* cubic Tl₃VSe₄ (space group I-43m), biaxial ε_∥ = +3%, (111) plane: DFT (r2SCAN) energy relative to the unstrained structure 4.061 meV/atom, mean in-plane stress σ_∥ (positive = tensile) 0.760 GPa
* monoclinic TiZr₂S₂Se₄ (space group C2/m), biaxial ε_∥ = +1.5%, (010) plane: r²SCAN+D3(BJ) energy relative to the unstrained structure 2.796 meV/atom, mean in-plane stress σ_∥ (positive = tensile) 1.235 GPa
* tetragonal NaCdPO₄ (space group I-4), biaxial ε_∥ = -1.5%, (100) plane: MACE-MPA-0 (machine-learned potential) energy relative to the unstrained structure 1.622 meV/atom, mean in-plane stress σ_∥ (positive = tensile) -1.090 GPa
* monoclinic AlBN₂ (space group Cm), biaxial ε_∥ = +1.5%, (001) plane: rev-vdW-DF2 energy relative to the unstrained structure 6.229 meV/atom, mean in-plane stress σ_∥ (positive = tensile) 7.340 GPa
* Sn2S3Se (space group Ima2), -3% biaxial strain in the (001) plane: DFT (LDA) energy relative to the unstrained structure 13.33 meV/atom, mean in-plane stress σ_∥ (positive = tensile) -3.184 GPa
* BaPdO3 (space group P63mc), -1.2% uniaxial strain along [11-20]: PET-OMat-S (machine-learned potential) energy relative to the unstrained structure 0.658 meV/atom, uniaxial stress (tension positive) -1.140 GPa
* AlBNP (space group Pmc21), +2% biaxial strain in the (001) plane: DFT (r2SCAN) energy relative to the unstrained structure 9.511 meV/atom, mean in-plane stress σ_∥ (positive = tensile) 6.408 GPa
* orthorhombic CsPbBr₃, uniaxial strain ∥ [010]: +1.6%, transverse dimensions constant: DFT (PBEsol) energy relative to the unstrained structure 0.802 meV/atom, uniaxial stress (tension positive) 0.434 GPa